Computed values

crystal & symmetry & method & remark & mixing energy relative to MoFeGa2Ge2 and WFeGa2Ge2 in the P-4m2 structure [meV atom⁻¹] \\
\hline
MoWFe2Ga4Ge4 & I-42m & DFT (r2SCAN) & doubtful: it includes the strain energy of another functional's geometry & -0.505 \\